With HSE06 hybrid DFT, we obtain for Be on Ga's site next to a vacancy of Ga in wurtzite GaN (P63mc) (charge -1, spin 3/2, about C1 symmetry, nucleus: Ga with 4 N at 1.93 to 1.97 Å, 1.93 Å from the atom with the most spin) a ⁶⁹Ga nuclear quadrupole coupling eQV_zz/h of -10.3 MHz, an asymmetry parameter η of 0.67, a net spin within the atom's Voronoi cell of -0.002 electrons, an atomic s spin population ρs (PAW sphere) of -0.006 electrons, a PAW-sphere p spin population of the atom of -0.011 electrons and a d-orbital spin population in the atom's PAW sphere of 0.011 electrons.